First-principles data

## 57R-SiC
r²SCAN results
remark: signs depend on the cell's orientation
second-harmonic generation coefficient d33: 10.6 pm/V
second-harmonic generation coefficient d31: -5.73 pm/V
second-harmonic generation coefficient d22: 0.42 pm/V

## NZP-type SrZr4(PO4)6
r²SCAN results
Sr root mean square displacement (1D RMSD) at 298 K: 0.179 Å
Zr root mean square displacement (1D RMSD) at 298 K: 0.071 Å
P root mean square displacement (1D RMSD) at 298 K: 0.076 Å
O root mean square displacement (1D RMSD) at 298 K: 0.120 Å

## Ti4GaC2 in Cmcm
r²SCAN results
rms displacement of C along the a axis at 298 K: 0.061 Å
square root of the b-axis mean-square displacement of C at 298 K: 0.064 Å
C c-axis RMS displacement at 298 K: 0.065 Å

## K2NaGaP2 in Ibam, holes
r2SCAN + spin-orbit coupling results
Seebeck coefficient at 300 K and a carrier concentration of 1e+18 cm⁻³: 698 μV/K
Seebeck coefficient at 300 K and a carrier concentration of 1e+19 cm⁻³: 499 μV/K
Seebeck coefficient at 300 K and a carrier concentration of 1e+20 cm⁻³: 302 μV/K
Seebeck coefficient at 300 K and a carrier concentration of 1e+21 cm⁻³: 113 μV/K

## SrCaMgBi2 in Cmc21, at 300 K
r2SCAN+rVV10 results
third-order force as a percentage of the second-order force for classical thermal displacements: 19
4ph percentage of the scattering rate of heat-carrying modes: 12
percentage contribution of tunneling to thermal conductivity: 5

## Al2Se2S in Imm2, at 300 K
r2SCAN+rVV10 results
phonon frequency below which 50% of the heat is carried for a grain size of 100 nm: 73 cm⁻¹
phonon frequency below which 90% of the heat is carried for a grain size of 100 nm: 138 cm⁻¹

## Sr3Al3NbSi2O14 in P321
r²SCAN results
ε_inf: 3.11
ionic part of the relative permittivity: 8.22
n: 1.76
birefringence: 0.039
normal-incidence reflectance below the band gap: 0.076
high-frequency polarizability α∞: 28.9 Å³ per formula unit

## CuAl3P2Se2 in P-4m2, CB electrons
HSE06 + spin-orbit coupling results
maximum PF/τ at 300 K with a Seebeck coefficient of at least 100 μV/K in magnitude: 6.5 ×10¹⁰ W/(m K² s)